Compound & Space group & Theory & Incompressibility [GPa] \\
\hline
ordered SnS$_{0.5}$Se$_{1.5}$ & C2/m & r2SCAN+D3(BJ) & 32 \\
Li2YSbSe4 & P2/m & PET-OMAD-S (machine-learned potential) & 41 \\
In$_2$Sc$_6$O & Fm-3m & DFT-PBEsol & 83 \\
BeK$_2$Rb$_2$As$_2$ & R-3m & PET-MAD-S 1.6 (machine-learned potential) & 17 \\
Al$_3$CuTi$_4$ & P3m1 & EAM (force field) & 80 \\
WMnRuAl & F-43m & hybrid DFT (HSE06) & 277 \\
InNaP$_2$Se$_3$S$_3$ & P1 & rVV10 & 25 \\
AlAg$_2$LaMg & I-4m2 & DFT-PBEsol & 71 \\